DFT results

Formula & Space group & System & Method & Remark & Work function [eV] \\
\hline
orthorhombic NaNiO2(1 0 0) & Pmmn & slab thickness = 11.2 Å & r2SCAN+rVV10 & - & 4.24 \\
CaMg2Ir & Cmcm & (100) surface, 10.6 Å film & HSE06 & - & 3.35 \\
tetragonal CaNiSiGe2(1 0 0) & I4mm & slab thickness = 6.3 Å & r²SCAN & - & 4.16 \\
LaPdIn2 & - & (001) film, about 11 Å thick, with Zn for the outermost In & HSE06 & - & 3.81 \\
tetragonal Th2NSbO(1 0 0) & I-4m2 & slab thickness = 6.0 Å & r²SCAN & doubtful & 2.66 \\
monoclinic Pt5Al(1 0 0) & C2/m & slab thickness = 11.5 Å & r²SCAN & - & 5.36 \\
theta-CuGa2(0 0 1) & - & slab thickness = 11.5 Å & v2-sregTM & - & 4.78 \\
Ti2Rh3 & - & (001) film, about 8 Å thick, with Ni for the outermost Rh & MS0 & - & 4.95 \\
monoclinic TaPdNiTe3 & P21/m & 2D sheet, 1 layer thick & r²SCAN & - & 4.67 \\
rhombohedral Ca4Pt3Ag(10-10) & R-3m & slab thickness = 7.1 Å & HSE06 & - & 3.02 \\
VSn2 & - & thin film exposing the (0001) face, roughly 7 Å in thickness, outermost Sn sites occupied by Pb & TASK & doubtful & 3.57 \\
tetragonal CaSc4Pd5(1 1 0) & P4/mmm & slab thickness = 9.4 Å & vdW-DF3-opt2 & - & 3.65 \\
rhombohedral RhCoPt2(11-20) & R-3m & slab thickness = 5.4 Å & HSEsol & doubtful & 5.01 \\
tetragonal ZrPd7As2(1 0 0) & I4/mmm & slab thickness = 8.1 Å & r²SCAN & - & 4.53 \\
tetragonal BaPt2Al2(1 0 0) & P4/nmm & slab thickness = 4.4 Å & HSE03+SOC & - & 3.02 \\
CaIrSn & - & thin film exposing the (100) face, slab thickness of about 11 Å, surface indexed in the ordered cell & rMS-RPBEl & - & 3.23 \\